Computed values

MgP4Te (#31) / r²SCAN+rVV10 with independent particles and HSE06's gap, where absorption reaches 1 per μm (remark: by direct transitions alone, 0.09 eV above the indirect gap) / photon energy at α = 1 × 10⁴ cm⁻¹: 0.46 eV
silver uranium sulfide (AgUS3) (#12) / r²SCAN with independent particles and HSE06's gap, where absorption reaches 1 per μm / photon energy at α = 1 × 10⁴ cm⁻¹: 1.40 eV
iron molybdenum oxide (FeMoO3) (#12) / r²SCAN+U with independent particles and r²SCAN+U's gap, where absorption reaches 1 per μm (remark: by direct transitions alone, 0.41 eV above the indirect gap) / photon energy at α = 1 × 10⁴ cm⁻¹: 1.40 eV
indium tin selenide (In2SnSe3) (#156) / r²SCAN+rVV10 with independent particles and HSE06's gap, where absorption reaches 1 per μm / photon energy at α = 1 × 10⁴ cm⁻¹: 0.86 eV
tungsten molybdenum oxide (WMo2O6) (#136) / r²SCAN+U with independent particles and r²SCAN+U's gap, where absorption reaches 1 per μm (remark: by direct transitions alone, 0.43 eV above the indirect gap) / photon energy at α = 1 × 10⁴ cm⁻¹: 1.95 eV
CuFeO2 (I-4m2) / r²SCAN+U with independent particles and r²SCAN+U's gap, where absorption reaches 1 per μm / photon energy at α = 1 × 10⁴ cm⁻¹: 1.58 eV
titanium oxide (Ti2O3) (#61), gap: own, wavelength: 880, thickness: 30 / r²SCAN+U with independent particles and r²SCAN+U's gap, where absorption reaches 1 per μm / photon energy at α = 1 × 10⁴ cm⁻¹: 1.26 eV
Zn2TiGeN4 (#7), gap: HSE06, wavelength: 589, thickness: 500 / r²SCAN with independent particles and HSE06's gap, where absorption reaches 1 per μm (remark: by direct transitions alone, 0.30 eV above the indirect gap) / photon energy at α = 1 × 10⁴ cm⁻¹: 4.35 eV
Ta2O3Br3 (#47), gap: G0W0, wavelength: 589, thickness: 500 / r²SCAN with independent particles and G0W0's gap, where absorption reaches 1 per μm (remark: by direct transitions alone, 0.12 eV above the indirect gap) / photon energy at α = 1 × 10⁴ cm⁻¹: 2.45 eV
Bi8SiF6 (#15), gap: HSE06, wavelength: 193, thickness: 500 / r²SCAN with independent particles and HSE06's gap, where absorption reaches 1 per μm (remark: by direct transitions alone, 0.24 eV above the indirect gap) / photon energy at α = 1 × 10⁴ cm⁻¹: 0.76 eV
HfSn6S8 (Fm-3m) / an independent-particle absorption spectrum (r²SCAN, shifted to HSE06's gap) / photon energy at α = 1 × 10⁴ cm⁻¹: 0.78 eV / long-wavelength birefringence in the independent-particle approximation: 0.000 / spread in the absorption edge across light polarizations: 0.00 eV / static refractive index in the independent-particle approximation: 4.06 / ε∞ (IPA): 16.45 / photovoltaic efficiency limit for an absorber thickness of 100 nm: 13.9 %
cesium mercury cadmium fluoride (Cs2HgCdF6) (#225), gap: HSE06, wavelength: 589, thickness: 500 / r²SCAN with independent particles and HSE06's gap, where absorption reaches 1 per μm (remark: 1.73 eV above the gap) / photon energy at α = 1 × 10⁴ cm⁻¹: 5.44 eV
DyHS (#129) / r²SCAN+rVV10 with independent particles and HSE06's gap, where absorption reaches 1 per μm (remark: 1.25 eV above the gap) / photon energy at α = 1 × 10⁴ cm⁻¹: 2.06 eV
strontium silver copper oxide (Sr2AgCuO4) (#12) / r²SCAN+U with independent particles and r²SCAN+U's gap, where absorption reaches 1 per μm (remark: by direct transitions alone, 0.03 eV above the indirect gap) / photon energy at α = 1 × 10⁴ cm⁻¹: 0.56 eV
Tl11Nb3O12(TeO3) (#146) / r²SCAN with independent particles and HSE06's gap, where absorption reaches 1 per μm (remark: by direct transitions alone, 0.20 eV above the indirect gap) / photon energy at α = 1 × 10⁴ cm⁻¹: 3.48 eV
B6O7N5H11 (#4), gap: HSE06, wavelength: 589, thickness: 500 / r²SCAN with independent particles and HSE06's gap, where absorption reaches 1 per μm (remark: 0.62 eV above the gap) / photon energy at α = 1 × 10⁴ cm⁻¹: 6.97 eV
ZnGaAlSiAs4 (#82), gap: own, wavelength: 589, thickness: 500 / r²SCAN with independent particles and HSEsol's gap, where absorption reaches 1 per μm (remark: 0.42 eV above the gap) / photon energy at α = 1 × 10⁴ cm⁻¹: 2.22 eV
mercury molybdenum oxide (Hg2MoO4) (#13) / r²SCAN with independent particles and HSE06's gap, where absorption reaches 1 per μm (remark: by direct transitions alone, 0.52 eV above the indirect gap) / photon energy at α = 1 × 10⁴ cm⁻¹: 3.50 eV
Si13F42 (Pm) / r²SCAN with independent particles and HSE06's gap, where absorption reaches 1 per μm / photon energy at α = 1 × 10⁴ cm⁻¹: 3.13 eV
cubic pyrochlore Cd2Nb2O7, gap: HSE06, wavelength: 589, thickness: 500 / r²SCAN with independent particles and HSE06's gap, where absorption reaches 1 per μm (remark: by direct transitions alone, 0.51 eV above the indirect gap) / photon energy at α = 1 × 10⁴ cm⁻¹: 4.12 eV
Li2C2O4 (#14), gap: HSE06, wavelength: 589, thickness: 500 / r²SCAN with independent particles and HSE06's gap, where absorption reaches 1 per μm (remark: by direct transitions alone, 0.20 eV above the indirect gap) / photon energy at α = 1 × 10⁴ cm⁻¹: 5.30 eV
ZnSi7As2 (#119) / r²SCAN with independent particles and HSE06's gap, where absorption reaches 1 per μm (remark: 0.83 eV above the gap) / photon energy at α = 1 × 10⁴ cm⁻¹: 1.56 eV
CuSbTeSe (#11) / r²SCAN with independent particles and HSE06's gap, where absorption reaches 1 per μm (remark: by direct transitions alone, 0.23 eV above the indirect gap) / photon energy at α = 1 × 10⁴ cm⁻¹: 1.17 eV
InMoTe2Br (Pca21) / r²SCAN+rVV10 with independent particles and HSE06's gap, where absorption reaches 1 per μm / photon energy at α = 1 × 10⁴ cm⁻¹: 1.55 eV